DFT results

Cd2 Cl6 V1 [R-3, no. 148] | r2SCAN+U+rVV10 shifted to the HSE06 gap | onset of direct absorption at 1 per μm: 3.75 eV | theoretical onset above band gap: 0.66 eV | onset of direct absorption at 10 per μm: 4.06 eV | direct absorption at 589 nm: 0.00 per μm | efficiency of an ideal solar cell 0.5 μm thick by direct absorption: 0.8 %
K2 Li2 S4 U1 [C2/m, no. 12] | r2SCAN shifted to the HSE06 gap | onset of direct absorption at 1 per μm: 2.98 eV | theoretical onset above band gap: 0.31 eV | onset of direct absorption at 10 per μm: 3.45 eV | direct absorption at 589 nm: 0.00 per μm | efficiency of an ideal solar cell 0.5 μm thick by direct absorption: 4.5 %